| formula | symmetry | system | functional | remark | result |
|---|---|---|---|---|---|
| ScAl3 | Pm-3m | I_i center, most stable site, I takes a site of Al and pushes that atom out, I next to 10 Al and 4 Sc, host Al displaced off the lattice sites, I taken from I2 gas | r2SCAN+rVV10 on rescaled r2SCAN geometries | not checked against measurements; the small cell strains the interstitial, raising its energy | solution energy E_sol excluding zero-point energy 5.35 eV; heat of solution with the ZPE correction calculated in r2SCAN 5.37 eV |
| W | Im-3m | Cl trapped at a vacancy, Cl next to 9 W, including the vacancy's formation, Cl taken from Cl2 gas | r2SCAN | not checked against measurements | solution energy E_sol excluding zero-point energy 4.52 eV; solution energy E_sol including zero-point energy 4.54 eV |
| non-crystalline Si4O5N2 | - | one Cl2 molecule, lowest-energy site in one cell, centered 2.72 Å from the nearest atom of the pristine glass, shortest contact Cl–O 2.82 Å | rev-vdW-DF2 on r2SCAN+rVV10 geometries | not checked against measurements; a learned potential made the glass; for the intact gas, which may also react with the glass | ΔE_sol (free gas → dissolved state, negative if exothermic) 0.21 eV |
| Nb | Im-3m | Ru_i center | RPBE on r2SCAN geometries | not checked against measurements | Ru defect formation energy (reference: elemental bulk Ru) 2.42 eV |